First-principles data

gold solute at the Σ5 (210)[001] coincidence-site-lattice symmetric tilt boundary in bcc molybdenum, substituting on the most compressed Mo site, one solute atom per 0.89 nm² by r2SCAN (remark: this method missed its lab check) → segregation energy ΔE_seg from a bulk Mo substitutional site (negative if bound) -0.70 eV
Sn at the Mo(110)/TiN(111) coincidence interface with N-terminated TiN, one solute atom per 0.98 nm², matched at 14:13 surface cells, rotated by 0.8°, TiN strained by 0.2% and -2.7% by r2SCAN (remark: not checked against measurements; an idealized interface, with no sites tried inside the TiN) → min E_seg vs. substitutional solute in bulk Mo (E_seg < 0: segregation favored) -0.40 eV